First-principles data

Within DFT (PBEsol), Cu2Sb-type MnAlGe in P4/nmm (at 20 GPa) is found to have a wavenumber of the lowest-lying optical phonon at the Brillouin zone centre (negative if imaginary) of 142.1 cm⁻¹.
Within HISS, Ti5Ga in Cmmm (+3% uniaxial strain along [001], other dimensions held) is found to have a calculated electronic band gap of 0.00 eV.
Within r2SCAN meta-GGA, Hf2RhCu3 in P4mm is found to have a crystal density of 11.84 g/cm^3, a ⟨dNN⟩ of 2.682 angstrom, an a-axis length of 3.324 angstrom, a lattice constant c of 8.258 angstrom and a mean distance d_avg of the 10 nearest atoms from the Cu site of 2.723 angstrom.
Sc2S3 in C2/c was studied in PET-OMAD-S (machine-learned potential), where its Hill-averaged shear modulus GH equals 42.36 GPa, its Young's modulus (Voigt–Reuss–Hill average) equals 103.2 GPa, its Poisson's ratio νH in the Hill approximation equals 0.218, its vL (polycrystal) equals 6.232 km s⁻¹, its shear sound speed (polycrystalline) equals 3.743 km s⁻¹ and its Debye temperature from elastic constants equals 450.8 K.
Within PET-OMAD-S (machine-learned potential), Ta3Pd in Pm-3n is found to have a vL (polycrystal) of 4.556 km s⁻¹, a shear sound speed (polycrystalline) of 2.451 km s⁻¹ and a Debye temperature from elastic constants of 317.3 K.
Within DFT (PBEsol), Y2Ag2Ga in Cmmm (remark: without LO-TO splitting) is found to have a maximum zone-center phonon frequency (no LO-TO splitting) of 183 cm⁻¹.
Pb2Sn2S3Se in R-3m was studied in DFT-LDA, where its mean atomic volume equals 24.7 A^3/atom.
Within DFT (PBEsol), CuAl2-type FeSn2 (remark: not the ground state) is found to have a calculated electronic band gap of 0.00 eV.
Within PET-OMat-S+D3(BJ) (machine-learned potential), Mg2ZnI6 in C2/m (remark: without LO-TO splitting) is found to have a maximum zone-center phonon frequency (no LO-TO splitting) of 256 cm⁻¹.
Ba2ScO3F in P4/nmm was studied in HSE06 hybrid DFT, where its formation energy from the elements equals -3.38 eV atom⁻¹.
Ge2SeTe in R3m ((0001) in-plane biaxial strain of +2%) was studied in rev-vdW-DF2, where its strain energy equals 5.206 meV/atom and its average in-plane normal stress (+ tensile, − compressive) equals 1.542 GPa.
BaPbF6 in R-3 ([1-100]–[0001] shear strain: +2.25%) was studied in PBEsol+D3, where its calculated electronic band gap equals 3.24 eV.
Within r2SCAN meta-GGA, Ba2HFI2 in P-4m2 (at the lattice parameters of Ba2HFBr2) is found to have a wavenumber of the lowest-lying optical phonon at the Brillouin zone centre (negative if imaginary) of 75.77 cm⁻¹, a relative permittivity εr (electronic contribution, averaged over directions) of 4.219, a static refractive index n(0) averaged over directions of 2.054 and an optical birefringence (extraordinary minus ordinary) of -0.006.
Hf3N4 in R-3m was studied in DFT (PBEsol), where its calculated electronic band gap equals 0.98 eV. In the lab, Hf3N4 (cubic (c-Hf3N4), I-43d) shows a band gap of 1.8 eV.
L12 TiPd3 (under uniaxial strain of +1.5% in the [111] direction) was studied in DFT (PBEsol) (remark: doubtful: the average over energy may be far from the value at the Fermi level itself, and can even change the other way), where its DOS within ~0.2 eV of EF equals 0.569 states/eV per atom and its mean Fermi speed equals 2.058 10⁵ m/s.
WTaS3Se in P3m1 was studied in DFT-LDA, where its DOS within ~0.2 eV of EF equals 0.404 states/eV per atom.